Simulation summary

PbGeSeO6 (No. 149) by DFT (PBEsol) => formation energy -1.22 eV/atom
YScGe2O7 (No. 5) by r2SCAN meta-GGA => formation energy -2.84 eV/atom
CrAg5 (No. 65) by r2SCAN meta-GGA (remark: doubtful: it includes the strain energy of another functional's geometry) => formation energy 0.12 eV/atom
Cu2In (No. 12) by r2SCAN meta-GGA => formation energy 0.04 eV/atom [observed: Cu2In (η, P63/mmc): formation enthalpy = -24 kJ/mol]
Y4SnSiS2 (No. 119) by DFT (PBEsol) => formation energy -1.44 eV/atom
SbN3 (No. 146) by MACE-MPA-0 (machine-learned potential) => formation energy 0.97 eV/atom
TaRu2Al5 (No. 139) by r2SCAN meta-GGA => formation energy -0.47 eV/atom
Lu4AsTe3 (No. 65) by DFT (PBEsol) => formation energy -1.25 eV/atom
Ti5CuNi2 (No. 123) by MACE-MPA-0 (machine-learned potential) => formation energy -0.17 eV/atom
GeSc2S4 (No. 66) by DFT (PBEsol) (remark: doubtful: it relaxed to a cell whose proportions differ from the given one's by over 8%) => formation energy -1.39 eV/atom
Hf3RhFe2Al3 (No. 189) by optPBE-vdW => formation energy -0.57 eV/atom
barium zirconate (No. 140) by rSCAN (remark: doubtful: it includes the strain energy of another functional's geometry) => formation energy -3.60 eV/atom [observed: BaZrO3 (Pm-3m): formation enthalpy = -1779.5 kJ/mol, or -3.6886 eV/atom (298 K)]
AlFeNi2C (No. 123) by RPA@PBEsol (remark: doubtful: it includes the strain energy of another functional's geometry) => formation energy -0.14 eV/atom
C4Cl6 (No. 12) by DFT-LDA (remark: doubtful: it includes the strain energy of another functional's geometry) => formation energy 0.08 eV/atom
Ti2GaC (No. 160) by HSE06 hybrid DFT => formation energy -0.87 eV/atom
Mg2GeSiN4 (No. 121) by DFT-LDA (remark: doubtful: it includes the strain energy of another functional's geometry) => formation energy -1.22 eV/atom